Simulation summary

PBEsol run on SnGe5N8 in F-43m, neutral Ge vacancy (6-fold site), 28-atom cell (remark: doubtful: the moment doesn't fit the electron count, so bands are partly filled on this k-mesh) finished: theoretical maximum gap around the Fermi energy = 0.338 eV, theoretical HOMO-LUMO gap = 0.000 eV
SCAN run on half-Heusler TiPtSn finished: theoretical maximum gap around the Fermi energy = 1.039 eV, theoretical HOMO-LUMO gap = 1.039 eV